Computed values

r²SCAN run on Ba2AuAs (R-3m) finished: lowest optical phonon at the zone centre (negative if imaginary) = 53.13 cm⁻¹, mean lattice thermal conductivity at 300 K = 1.206 W/(m K), lattice thermal conductivity across the c axis at 300 K = 1.306 W/(m K), lattice thermal conductivity along the c axis at 300 K = 1.008 W/(m K), mean lattice thermal conductivity at 300 K with a single isotope of each element = 1.207 W/(m K)
PET-OMAD-S (machine-learned potential) run on TiW3 (Fm-3m) finished: volume = 16 Å³ per atom